Calculated properties

SCAN gives Zr$_4$CSb$_4$ (space group I4/mmm) an electronic density of states near the Fermi level (within about 0.2 eV) of 0.692 states/eV per atom.

DFT-PBEsol predicts that La$_2$ScLuO$_6$ (space group Pm) has a calculated bandgap energy of 3.44 eV.

DFT-HSE06 predicts that cubic scandium(III) nitride (remark: doubtful: the step to a band edge, which was taken from another method's bands, may not hold here) has a calculated bandgap energy of 0.92 eV. Experiment gives ScN (Fm-3m) a band gap of 0.9 eV.

DFT-PBEsol gives dimagnesium titanate (Mg$_2$TiO$_4$) (space group P$\bar{3}$m1) (fixed Mg$_2$SiO$_4$ cell) a lowest zone-centre optic mode frequency (negative when imaginary) of 95.54 cm^-1.